Calculated properties

the RPA on a second structure type (on r2SCAN's orbitals) run on chalcopyrite cadmium germanium arsenide finished: E_rel (α-NaFeO2 type, RPA) = 236 meV per atom, abs(E_RPA − E_RPA(α-NaFeO2-type)) = 236 meV per atom
the RPA on a second structure type (on r2SCAN's orbitals) run on Zn2OSe (space group I-42d) finished: E_rel (α-NaFeO2 type, RPA) = 377 meV per atom, abs(E_RPA − E_RPA(α-NaFeO2-type)) = 377 meV per atom